| crystal | system | theory | remark | result |
|---|---|---|---|---|
| combined attack of HF(aq) and H3O⁺(aq) that cleaves the Si–N bond in silicon nitride modeled as the cluster Si(OH)3-NHSiF3 | 3 further explicit waters, etchant at 1 mol/L, its parts already together, associative path | ωB97M-V/C-PCM//B3LYP-D4 | this method missed its lab check; ωB97M-V's Si-N barriers are far below those from measured etch rates | activation free energy at 25 °C (largest rise from the reactants or any earlier minimum) 64.6 kJ mol⁻¹; log10 of the pseudo-first-order Eyring rate constant per bond in s⁻¹ at 25 °C and 1 mol/L preassociated etchant 1.5 |
| aqueous-phase scission by H3PO4 of the phosphorus–oxygen bond in PO(OH)2-OSi(OH)3 (a cluster representing phosphorus-doped silica glass) | 3 further explicit waters, etchant at 1 mol/L, an alternative to the lowest path found, dissociative path | ωB97M-V/C-PCM//B3LYP-D4 | this method missed its lab check; rough, as a constrained structure stands in for a saddle | activation free energy at 25 °C (largest rise from the reactants or any earlier minimum) 166.7 kJ mol⁻¹ |